First-principles data

Formula & Space group & Theory & Remark & Ratio of bulk modulus to shear modulus & Longitudinal sound velocity [km s⁻¹] & Transverse wave speed c_T [km s⁻¹] & Average sound velocity [km s⁻¹] & Debye temperature [K] & Theoretical minimum κ_L [W/m·K] \\
\hline
Sc4CoGa3 & P4/mmm & r²SCAN & metallic, and in good metals electrons carry most of the heat & 1.75 & 5.47 & 3.12 & 3.46 & 394 & 0.95 \\
Mg₂PtGa & P6₃/mmc & r²SCAN & metallic, and in good metals electrons carry most of the heat & 1.82 & 4.78 & 2.69 & 3.00 & 342 & 0.83 \\
Ba₂PdAu₃Al₄ & P4̄m2 & r²SCAN & metallic, and in good metals electrons carry most of the heat & 3.37 & 3.49 & 1.61 & 1.81 & 192 & 0.47 \\
TeSe & P2₁2₁2₁ & r2SCAN+rVV10 & - & 2.24 & 1.82 & 0.96 & 1.08 & 98 & 0.20 \\
Ba₆Mg₅Ag & Cmmm & r²SCAN & metallic, and in good metals electrons carry most of the heat & 1.79 & 2.91 & 1.65 & 1.83 & 159 & 0.29 \\
RbVO(P₂O₇) & P2₁/c & r²SCAN & - & 1.56 & 4.08 & 2.40 & 2.66 & 323 & 0.82 \\
Zr₂Fe₃Ni₄ & C2/m & r²SCAN & metallic, and in good metals electrons carry most of the heat & 2.72 & 5.47 & 2.72 & 3.05 & 383 & 1.1 \\
Y₈GeSe₃S₃ & R3̄m & r²SCAN & metallic, and in good metals electrons carry most of the heat & 1.64 & 5.25 & 3.05 & 3.38 & 348 & 0.76 \\
Ti₃Te & P2₁/m & r²SCAN & metallic, and in good metals electrons carry most of the heat & 1.94 & 5.24 & 2.90 & 3.23 & 362 & 0.87 \\
LaMgZnIn & F4̄3m & r²SCAN & - & 2.90 & 3.63 & 1.76 & 1.98 & 203 & 0.47 \\
Zn₂Si₂AsP₃ & C2 & r²SCAN & - & 1.57 & 6.61 & 3.88 & 4.30 & 476 & 1.1 \\
TiNbB₄ & I4̄m2 & r²SCAN & metallic, and in good metals electrons carry most of the heat & 1.15 & 10.3 & 6.57 & 7.23 & 1040 & 3.1 \\
KLi₂PS₄ & I4̄2m & r²SCAN & - & 1.73 & 5.21 & 2.98 & 3.31 & 355 & 0.81 \\
SrCoRuP₂ & I4̄m2 & r²SCAN & metallic, and in good metals electrons carry most of the heat & 1.84 & 5.46 & 3.06 & 3.41 & 391 & 0.96 \\
Pd₆Cu₂Ga & Fmmm & r²SCAN & metallic, and in good metals electrons carry most of the heat & 3.27 & 4.72 & 2.20 & 2.48 & 306 & 0.87 \\
Ca₈Mg₂Ag & C2/m & r²SCAN & metallic, and in good metals electrons carry most of the heat & 2.52 & 4.08 & 2.08 & 2.33 & 211 & 0.42 \\
Lu₃Ga₅O₁₂ garnet & - & r²SCAN & - & 1.98 & 6.24 & 3.43 & 3.82 & 507 & 1.4 \\
PdCr(NH₃)₄O₄ & I4₁/amd & r2SCAN+rVV10 & - & 3.78 & 4.43 & 1.96 & 2.21 & 316 & 1.1 \\
CuAs₂Te & C2/m & r²SCAN & metallic, and in good metals electrons carry most of the heat & 1.88 & 4.06 & 2.26 & 2.52 & 273 & 0.63 \\
Ag₆ZnF₈ & R3̄ & r²SCAN & - & 4.93 & 3.75 & 1.50 & 1.70 & 211 & 0.66 \\
Y₃Co₄ & Immm & r²SCAN & metallic, and in good metals electrons carry most of the heat & 2.27 & 4.69 & 2.47 & 2.76 & 306 & 0.74 \\
Y₆N₅F & C2/m & r²SCAN & metallic, and in good metals electrons carry most of the heat & 1.39 & 7.06 & 4.28 & 4.73 & 575 & 1.4 \\
Zr₃RhIr₂Zn₃ & P6̄2m & r²SCAN & metallic, and in good metals electrons carry most of the heat & 3.31 & 4.63 & 2.15 & 2.42 & 282 & 0.76 \\
Ni2GaAl3 & P-4m2 & r²SCAN & metallic, and in good metals electrons carry most of the heat & 2.26 & 6.26 & 3.30 & 3.69 & 447 & 1.2 \\